Calculated properties

Crystal & Space group & Case & Method & Remark & Result \\
\hline
hexagonal Zr4GeC2As & P-6m2, no. 187 & - & SG4 & doubtful: the average over energy may be far from the value at the Fermi level itself, and can even change the other way & N(E) within ~0.2 eV of EF 0.364 states/eV per atom \\
hexagonal HfSe & P-6m2, no. 187 & - & r2SCAN & - & N(E) within ~0.2 eV of EF 0.069 states/eV per atom \\
tetragonal MoIr2Zn & P4/mmm, no. 123 & - & vdW-DF-cx & - & N(E) within ~0.2 eV of EF 0.512 states/eV per atom; mean Fermi velocity ⟨vF⟩ 6.347 10⁵ m/s \\
InAl5 & Pmmm & on the lattice of AgAl5 & LDA & - & N(E) within ~0.2 eV of EF 0.377 states/eV per atom \\
rhombohedral W3C2 & R-3c, no. 167 & - & HSE06 & - & N(E) within ~0.2 eV of EF 0.483 states/eV per atom \\
CoPdAg2In & P3m1 & - & r2SCAN & - & N(E) within ~0.2 eV of EF 0.495 states/eV per atom; spin polarization near EF -25.52 %; maximum local spin moment 2.089 Bohr magnetons \\
orthorhombic NbZr2CN2 & Imm2, no. 44 & - & r²SCAN+rVV10 & - & N(E) within ~0.2 eV of EF 0.315 states/eV per atom \\
FeNi3Al4 & P4/mmm & +1.2% biaxial strain in the (100) plane & SCAN+rVV10 & - & N(E) within ~0.2 eV of EF 0.558 states/eV per atom; strain energy 2.879 meV/atom; direction-averaged in-plane stress σip (positive for tension) 3.393 GPa \\
orthorhombic ZnCuSb2 & Amm2, no. 38 & - & MS-PBEl & - & N(E) within ~0.2 eV of EF 0.312 states/eV per atom; mean Fermi velocity ⟨vF⟩ 10.18 10⁵ m/s \\
cubic Mo3Ir & Pm-3n, no. 223 & at 2.5 GPa & BEEF-vdW & - & N(E) within ~0.2 eV of EF 1.177 states/eV per atom \\
A15 V3Ga & Pm-3n, no. 223 & +1.8% shear strain between [110] and [001] & HSE06 & doubtful: the cells may differ in a second way, such as a distortion that only some of them made, so their differences needn't come from the stated change & N(E) within ~0.2 eV of EF 1.198 states/eV per atom; strain energy -0.346 meV/atom; σ_shear -0.733 GPa \\
tetragonal ZrRh2Ag & P4/mmm, no. 123 & - & rev-vdW-DF2 & - & N(E) within ~0.2 eV of EF 0.941 states/eV per atom; mean Fermi velocity ⟨vF⟩ 2.874 10⁵ m/s \\